Simulation summary

DFT (PBEsol) gives CdAl$_4$P$_4$Te in R3m, no. 160 (remark: doubtful: the gap is so narrow that the bands may be crossed or inverted) a calculated direct band gap of 0.865 eV.

B3LYP+SOC gives Al2GeTe in I-42d (+1.5% shear strain between [100] and [001]) a calculated direct band gap of 2.090 eV.

HSE06 hybrid DFT predicts that Cd$_3$HgS$_2$Se$_2$ in P3m1, no. 156 has a calculated direct band gap of 0.977 eV.

PBEsol+D3 gives BeCdSn$_2$P$_4$ in I-4, no. 82 a calculated direct band gap of 0.775 eV.

r2SCAN+D4 gives Mg$_2$Al$_2$S$_3$Te$_2$ in P-3m1, no. 164 (under 3 GPa) a calculated direct band gap of 3.237 eV.

evGW@r2SCAN predicts that Al$_3$GaO$_4$ in P1, no. 1 (uniaxial strain ε = +2.4% along [001]) has a calculated direct band gap of 5.139 eV.

DD-RSH-CAM gives BaRaCaSeO$_6$ in F-43m, no. 216 a calculated direct band gap of 5.763 eV.

HSE06 hybrid DFT predicts that Cd$_3$Zn$_4$Se$_7$ in R3m, no. 160 ((0001)-plane biaxial strain: -2%) has a calculated direct band gap of 1.664 eV, a strain energy of 6.759 meV per atom and a mean in-plane stress (negative in compression) of -2.162 GPa.

HISS gives Ag$_2$HgSnTeSe$_3$ in Cm, no. 8 a calculated direct band gap of 0.576 eV.

DFT-LDA gives lanthanum tantalate in Cmc2$_1$, no. 36 a calculated direct band gap of 3.388 eV.

TASK predicts that CsZn4BiAs2 in P4/mmm (under uniaxial strain of +2% in the [001] direction) has a calculated direct band gap of 0.443 eV.

HSE06 hybrid DFT gives SnGeSi$_4$ in P3m1, no. 156 (uniaxial strain ε = -0.8% along [0001]) (remark: doubtful) a calculated direct band gap of 0.452 eV.

HSE06 hybrid DFT predicts that ScGaN$_2$ in C2/m, no. 12 has a calculated direct band gap of 2.554 eV.

DFT (PBEsol) predicts that PbZn$_2$CdSe$_2$Te$_2$ in Cm, no. 8 has a calculated direct band gap of 1.276 eV.

HSE06 hybrid DFT predicts that PbCdSSe in P3m1, no. 156 (constrained to the PbHgSSe lattice) has a calculated direct band gap of 2.123 eV.

DSH gives MgZn$_4$S$_3$Se$_2$ in R3m, no. 160 a calculated direct band gap of 3.292 eV.

r2SCAN meta-GGA gives Ag$_3$AuTeSe in R3, no. 146 ((0001)-plane biaxial strain: -1.6%) a calculated direct band gap of 0.878 eV.

DD-r2SCANH gives NaBa$_2$AgBr$_6$ in R3, no. 146 a calculated direct band gap of 5.941 eV.

HSE06 hybrid DFT predicts that BiCuSeO in P4/nmm, no. 129 ((001)-plane biaxial strain: -0.75%) has a calculated direct band gap of 1.528 eV.

DD-r2SCANH predicts that BaMg2As2O8 in R-3 has a calculated direct band gap of 7.713 eV.

SCAN+rVV10 gives AgP2 in P21/c (+2% biaxial strain in the (100) plane) a calculated direct band gap of 1.004 eV.

DFT (PBEsol) gives CsSr$_2$O$_6$I in R-3, no. 148 a calculated direct band gap of 2.723 eV.

r2SCAN meta-GGA predicts that InGa$_4$P$_2$As$_3$ in R3m, no. 160 ((0001)-plane biaxial strain: -1.2%) has a calculated direct band gap of 1.108 eV.

HSE06 hybrid DFT predicts that stannite-type Cu$_2$CdSnTe$_4$ has a calculated direct band gap of 0.733 eV.